DFT results

When orthorhombic Ni3Mn3Ga2 (No. 47) (constrained to the Ni3Zn3Ga2 lattice) is calculated with MACE-MPA-0 (machine-learned potential), the isotropic shear modulus μ (Hill approximation) is 48.99 GPa, the aggregate Young's modulus Y (VRH) is 128.6 GPa, the Hill-averaged Poisson ratio is 0.313, the longitudinal sound velocity v_l (polycrystalline) is 4.813 km/s, the transverse sound velocity v_t of the polycrystalline aggregate is 2.513 km/s and the Θ_D (elastic) is 357.3 K.